First-principles data

Compound, Space group, Method, Volume [Å³ per atom]
Lu3CN, P3m1, HSE, 17.9